Cu2NaP (Cmcm) was studied in DFT-PBEsol, where its volume per atom equals 15.7 A^3/atom.

Within DFT-HSE06, CsRuO3 (P63/mmc) is found to have a volume per atom of 18.7 A^3/atom.